Simulation summary

corundum (Al<sub>2</sub>O<sub>3</sub>), Re-on-Al substitution, net spin 1 μB at charge -1 and 0 μB at charge -2 | HSE06 (remark: such energies were too low in their lab check) | vertical excitation energy from the defect level to the CBM, initial charge state -2: 2.20 eV | vertical emission energy for radiative capture of a hole by the defect in charge state -2: 5.91 eV
bixbyite Y<sub>2</sub>O<sub>3</sub>, Y monovacancy, on the Y site with 6 O neighbours at a mean 2.28 Å, net spin 0 μB at charge -1 and 1 μB at charge -2, in a metastable form at charge -1 | DD-r²SCAN (remark: one charge is never the lowest (negative U); a lower electronic state was found; one charge would lose its carrier to a band; the host also self-traps holes; such values missed their lab check) | vertical optical ionization energy, hole to the valence band, initial charge state -1: 1.09 eV
hexagonal GaN, N–As defect pair (N<sub>i</sub>–As<sub>N</sub>), net spin 0 μB at charge +3 and 1 μB at charge +2 | DD-r²SCAN (remark: it has rearranged away from the named sites; one charge is never the lowest (negative U); such values missed their lab check) | vertical excitation energy from the defect level to the CBM, initial charge state +2: 3.63 eV | vertical emission energy for radiative capture of a hole by the defect in charge state +2: 0.06 eV
β-Si<sub>3</sub>N<sub>4</sub>, Ti–C defect pair (Ti<sub>Si</sub>–C<sub>Si</sub>), net spin 1 μB at charge -1 and 0 μB at charge -2, in a metastable form at charge -2 | HISS (remark: it has rearranged away from the named sites; a lower electronic state was found; such values missed their lab check) | vertical excitation energy from the defect level to the CBM, initial charge state -2: 3.74 eV | vertical emission energy for radiative capture of a hole by the defect in charge state -2: 2.88 eV